DFT results

Task: estimate the SevenNet-l3i5 (machine-learned potential) result for monoclinic Ga4In4P5As3 (Cm).
Answer: shear modulus (VRH average) 34.88 GPa, Young's modulus (Voigt–Reuss–Hill average) 87.42 GPa, Poisson's ratio (Voigt–Reuss–Hill average) 0.253, empirically estimated Vickers hardness 5.267 GPa, longitudinal sound velocity vl (polycrystalline) 4.736 km s⁻¹ and transverse wave speed cT in a polycrystalline solid 2.723 km s⁻¹